First-principles data

At the r2SCAN+rVV10 level, C<sub>6</sub>H<sub>12</sub>Ga<sub>4</sub>O<sub>18</sub>P<sub>6</sub> in P-1 shows a splitting of the top two valence bands of 0.01 eV. At the r2SCAN+rVV10 level, ScTlGeSe<sub>3</sub> in P2<sub>1</sub>/m shows a number of electrons in occupied 6s states per Tl atom of 1.9, a thallium 6s band centre (filled states only, valence band top at zero) of -5.10 eV, a number of electrons in occupied 6p states per Tl atom of 0.9, a number of electrons in occupied 3d states per Sc atom of 1.6, a number of electrons in occupied 4s states per Ge atom of 1.6 and a germanium 4s band centre (filled states only, valence band top at zero) of -7.74 eV. At the r2SCAN level, the Ti-Ni-Pt compound TiNi<sub>3</sub>Pt<sub>4</sub> in I4/mmm shows an ε<sub>2</sub> at 3 eV excluding the intraband (Drude) term of 20 and an ε<sub>2</sub> at 5 eV excluding the intraband (Drude) term of 5.8. According to r2SCAN+U, the barium praseodymium manganese oxide BaPrMn<sub>2</sub>O<sub>5</sub> in P4/mmm (remark: metallic, and in good metals electrons carry most of the heat) has a Pugh ratio (K/G) of 1.78, a longitudinal wave speed c<sub>L</sub> of 6.02 km s⁻¹, a transverse acoustic velocity of 3.41 km s⁻¹, a mean sound velocity v<sub>m</sub> of 3.79 km s⁻¹, a Debye characteristic temperature of 472 K and a minimum lattice thermal conductivity of 1.2 W/m·K. At the r2SCAN+rVV10 level, the zirconium telluride Zr<sub>2</sub>Te<sub>3</sub> in P2<sub>1</sub>/m shows a mean Bader charge on zirconium atoms of 1.55 e and a mean Bader charge on tellurium atoms of -1.03 e. According to r2SCAN+rVV10, K3Er3ZrSe8 in R-3m has a splitting of the top two valence bands of 0.00 eV. At the r2SCAN level, LaVSi3 in P63/mmc shows a CIE 1976 lightness of 78, a CIELAB a* (+ red, − green) of -1, a b* (CIELAB color) of 0.00 and a CIELAB chroma C* of 1. According to r2SCAN+SOC, 1T-manganese diselenide has a MAE density of 1.75 MJ/m³, a MAE of 0.68 meV per magnetic atom, an anisotropy field of 7.8 T, a magnetic hardness parameter κ of 2.63, a theoretical limit of the magnetic energy product (BH)_max of 63 kJ/m³ and a magnetic polarization J (spin only) of 0.56 T. Measurements on MnSe2 (P-3m1) find a saturation moment per atom of 1.3 μB (monolayer, film, approximate, MBE-grown on GaSe-seeded GaAs). At the r2SCAN+rVV10 level, the lithium thallium ruthenium bromide LiTlRuBr<sub>6</sub> in P312 shows an electric field gradient V<sub>zz</sub> at Ru of -18.7 ×10²¹ V/m², an EFG asymmetry (Ru) of 0.00, an unsigned quadrupole coupling constant (QCC) of Ru of 207 MHz, a highest Ru NQR frequency of 62.2 MHz, an electric field gradient V<sub>zz</sub> at Br of 36.7 ×10²¹ V/m² and an EFG asymmetry (Br) of 0.34. According to r2SCAN, the La-Co-Zn compound La<sub>6</sub>Co<sub>2</sub>Zn in Immm has a mean Bader atomic volume of lanthanum of 29.5 Å3, a mean Bader atomic volume of cobalt of 22.6 Å3 and a mean Bader atomic volume of zinc of 31.5 Å3. According to r2SCAN, TiNb2C2 in C2/c has an E<sub>form</sub> of -0.70 eV atom⁻¹. According to r2SCAN, HfPd4Al5 in P4/mmm has an E<sub>form</sub> of -0.81 eV atom⁻¹. According to r2SCAN+rVV10 shifted to the HSE06 gap, C<sub>24</sub>H<sub>26</sub>Br<sub>2</sub>Si<sub>2</sub> in P-1 has a photon energy at which the direct absorption coefficient reaches 1 μm⁻¹ of 2.95 eV, a theoretical excess of the optical onset over the energy gap of 0.02 eV, a photon energy at which the direct absorption coefficient reaches 10 μm⁻¹ of 2.97 eV, a 589 nm absorption coefficient due to k-conserving transitions of 0.00 per μm and a photovoltaic efficiency limit of a 0.5 μm film from direct optical transitions of 3.3 %. According to HSE06, LiPb2B5O10 in P21/m has a theoretical VBM–CBM gap of 4.76 eV. At the r2SCAN level, Gd<sub>4</sub>BC<sub>2</sub>Br<sub>3</sub> in P2<sub>1</sub>/m shows a volume-normalised absorption cross-section of a small spherical particle in water over 400–700 nm of 12 μm²/μm³ and a volume-normalised absorption cross-section of a small spherical particle in water over 700–1350 nm of 7.3 μm²/μm³. At the r2SCAN level, the scandium tin nitride Sc<sub>4</sub>SnN<sub>3</sub> in P6<sub>3</sub>/mmc shows a shear modulus of 110 GPa, an elastic modulus of 265 GPa, a transverse contraction ratio of 0.21, a calculated density of 5.02 g/cc, a bulk modulus of 151 GPa and a universal anisotropic index of 0.03. At the r2SCAN level, GaCsHP<sub>3</sub>O<sub>10</sub> in Pca2<sub>1</sub> shows a number of electrons in occupied 1s states per H atom of 0.4, a hydrogen 1s band centre (filled states only, valence band top at zero) of -7.28 eV, a number of electrons in occupied 3p states per P atom of 1.1, a phosphorus 3p band centre (filled states only, valence band top at zero) of -5.42 eV, a number of electrons in occupied 2p states per O atom of 5.0 and an oxygen 2p band centre (filled states only, valence band top at zero) of -2.82 eV. At the r2SCAN level, the Y-Co-Al compound Y<sub>3</sub>Co<sub>4</sub>Al<sub>12</sub> in P6<sub>3</sub>/mmc shows a volume-normalised absorption cross-section of a small spherical particle in water over 400–700 nm of 11 μm²/μm³ and a volume-normalised absorption cross-section of a small spherical particle in water over 700–1350 nm of 3.4 μm²/μm³. According to r2SCAN, the molybdenum zinc carbide Mo<sub>3</sub>Zn<sub>3</sub>C in Fd-3m has an ε<sub>2</sub> at 3 eV excluding the intraband (Drude) term of 22 and an ε<sub>2</sub> at 5 eV excluding the intraband (Drude) term of 11. At the r2SCAN level, the Mg-Zr-Mn compound MgZr<sub>2</sub>Mn in P4/mmm shows a d<sub>NN</sub>(Zr–Mn) of 2.91 Å and a distance between nearest magnesium atoms of 3.05 Å. At the r2SCAN level, Zr5AgIn4 in P4/mmm shows a number of electrons in occupied 5p states per In atom of 2.3 and an indium 5p band centre (filled states only, Fermi level at zero) of -2.82 eV. At the r2SCAN level, the Ni-Cu-Zn compound Ni<sub>5</sub>Cu<sub>2</sub>Zn<sub>2</sub> in C2/m shows a stiffness matrix element C<sub>11</sub> of 232 GPa, a stiffness matrix element C<sub>12</sub> of 150 GPa, a stiffness matrix element C<sub>13</sub> of 162 GPa, a stiffness matrix element C<sub>22</sub> of 226 GPa, a stiffness matrix element C<sub>23</sub> of 159 GPa and a stiffness matrix element C<sub>33</sub> of 225 GPa. At the r2SCAN level, the W-Mo-Ga compound WMo<sub>2</sub>Ga<sub>8</sub> in C2/m shows an atomic volume of 15.0 Å³/atom. At the r2SCAN+rVV10 level, La<sub>3</sub>GeTe<sub>2</sub> in C2/c shows an electric field gradient V<sub>zz</sub> at Ge of -2.02 ×10²¹ V/m², an EFG asymmetry (Ge) of 0.00, an unsigned quadrupole coupling constant (QCC) of Ge of 9.56 MHz and a highest Ge NQR frequency of 1.59 MHz.